Computed values

1. In2Bi2Te5 (space group P-3m1): rVV10 single-crystal elastic constant C33 46.24 GPa, single-crystal elastic constant C44 13.41 GPa, Poisson's ratio from the Hill-averaged bulk and shear moduli 0.344
2. monoclinic ordered AlP0.4Sb0.6 (space group C2): rMGGAC (remark: doubtful) effective mass of electrons 0.35 m_e
3. BaRhCoP2 (space group I-4m2): DFT-PBEsol ΔHf -0.9 eV/atom
4. In2Ga3Sb5 (space group R3m): PET-MAD-S 1.6 (machine-learned potential) minimum optical phonon frequency ω_min at the Γ point (imaginary modes negative) 28.52 cm⁻¹
5. cubic ordered Hf0.25Ti0.75P (space group Pm-3m): r2SCAN-L ΔHf -1.2 eV/atom
6. Mg4Zn4S5Se3 (space group R3m): PET-OMAD-S (machine-learned potential) minimum optical phonon frequency ω_min at the Γ point (imaginary modes negative) 24.75 cm⁻¹, average lattice thermal conductivity at 300 K 8.271 W/mK, basal-plane (⊥ c) lattice thermal conductivity at T = 300 K 9.878 W/mK, c-axis κ_lat at 300 K 5.057 W/mK, direction-averaged lattice contribution to the thermal conductivity at 300 K with every element isotopically pure 8.624 W/mK
7. cubic SrPdF6 (space group Fm-3m): r2SCAN+SOC ΔHf -2.5 eV/atom
8. Heusler ScPd2In (space group Fm-3m), same cell size and shape as TiPd2In: DFT-PBEsol minimum optical phonon frequency ω_min at the Γ point (imaginary modes negative) 117.9 cm⁻¹